{"formula": "(001)-oriented NiRu6Ta5 surface", "sg": "Immm, #71", "case": "19.1 Å thick", "xc": "SevenNet-l3i5 (machine-learned potential)", "surface energy σ [J m-2]": 2.0}